Simulation summary

orthorhombic lead monoxide by DFT (r2SCAN) (remark: doubtful) -> hole eff. mass (directional harmonic avg.) 2.263 m₀
intermetallic CoNiAl₂ (Cmcm), (001) facet, film 4.1 angstroms in thickness by DFT (PBE) -> work function 4.71 eV